Simulation summary

Calculations on Fr₂KAm₂Si₄O₁₄ in Cmmm with r2SCAN yield a magnetic moment on the americium atom of 4.25 μ_B.

With r2SCAN, we obtain for LiPuAg₂Sb₂ in P-3m1 a magnetic moment of 0.0 Bohr magnetons per atom.

Calculations on Ba₂GdBiO₆ in C2/m with r²SCAN shifted to the HSE06 gap yield a real part of the refractive index at 589 nm with the electric field 33° off the b axis of 2.10, a n (λ = 589 nm, E at 46° to a) of 2.11 and a c-axis refractive index at 589 nm of 2.12.

With r²SCAN+rVV10, we obtain for CsRbOs₂O₈ in C2/m an absolute value of the spin moment μ_S at the Os site (SOC included) of 0.31 μ_B and a total m_s (with SOC) of 1.95 μB per formula unit.

With r2SCAN, we obtain for LaNi₂Ge in R-3m a modulus of the nickel nuclear quadrupole coupling e²Qq/h of 15.3 MHz, a highest Ni NQR frequency of 7.63 MHz, an electric field gradient (EFG) V_zz at germanium nuclei of 7.88 ×10²¹ V/m², an EFG asymmetry (Ge) of 0.00, a modulus of the germanium nuclear quadrupole coupling e²Qq/h of 37.3 MHz and a highest Ge NQR frequency of 6.22 MHz.

With r2SCAN, we obtain for Sc3Zr3MnTe2 in P-62m a magnetic moment of 0.0 Bohr magnetons per atom.

Calculations on o'-P₂O₅ with r²SCAN+rVV10 yield an in-plane electron effective mass of 0.49 m₀, a m*_DOS (electrons) of 0.57 m₀, an effective density of states in the conduction band at 300 K of 1.1e+19 cm^-3, an energy separation to the next conduction band of 0.54 eV, an effective mass of holes of 3.4 m₀ and an in-plane hole mass of 2.4 m₀.

With r2SCAN, we obtain for Mg₁₅In₄Ga in P4/mmm a gallium 4p occupation number per atom of 3.5 and a centre of gravity of the occupied Ga 4p states with respect to the Fermi energy of -2.43 eV.

With r2SCAN, we obtain for Y₂MgAu₄In in P4/mmm an Y 4d PDOS at E_F (states/eV/Y atom) of 0.83, an Au 5d PDOS at E_F (states/eV/Au atom) of 0.080, an In 5s PDOS at E_F (states/eV/In atom) of 0.036 and an In 5p PDOS at E_F (states/eV/In atom) of 0.53.

With r²SCAN+rVV10, we obtain for GaICl in C2/m an electric field gradient (EFG) V_zz at gallium nuclei of -12.2 ×10²¹ V/m², an EFG asymmetry (Ga) of 0.51, a modulus of the gallium nuclear quadrupole coupling e²Qq/h of 50.3 MHz, a highest Ga NQR frequency of 26.2 MHz, an electric field gradient (EFG) V_zz at iodine nuclei of -48.4 ×10²¹ V/m² and an EFG asymmetry (I) of 0.38.

Calculations on TiIr₂Al₈ in Immm with r2SCAN yield a ρλ along the worst axis of 46.7 ×10⁻¹⁶ Ω m².

Calculations on Ba2Ag2CuZnF14 in C2/c with r²SCAN+U yield a silver 4d occupation number per atom of 8.9, a DOS-weighted average of E − E_VBM over occupied Ag 4d states of -3.60 eV, a barium 5p occupation number per atom of 6.0, a DOS-weighted average of E − E_VBM over occupied Ba 5p states of -9.33 eV, a copper 3d occupation number per atom of 9.1 and a DOS-weighted average of E − E_VBM over occupied Cu 3d states of -2.53 eV.

With r²SCAN+rVV10, we obtain for C₁₀H₁₆Br₂N₂Ni in P-1 an avg. Bader vol. (N) of 10.9 Å3, an avg. Bader vol. (H) of 6.5 Å3, an avg. Bader vol. (Ni) of 11.2 Å3, an avg. Bader vol. (C) of 9.3 Å3 and an avg. Bader vol. (Br) of 36.9 Å3.

Calculations on C₂₂H₃₈O₆ in P1 with r²SCAN + SOC yield a spin splitting of the valence band of 0.00 meV and a CB spin splitting of 0.00 meV.

With r2SCAN, we obtain for KCuPuS3 in Cmcm a μ_0M of 0.33 T.

Calculations on RhIrAl₂ in P4/mmm with r2SCAN (remark: metallic, and in good metals electrons carry most of the heat) yield a Pugh's ratio B/G of 1.94, a longitudinal sound velocity of 6.01 km/s, a transverse sound velocity of 3.32 km/s, an average acoustic velocity of 3.70 km/s, a Debye characteristic temperature of 465 K and a theoretical minimum κ_L of 1.3 W m-1 K-1.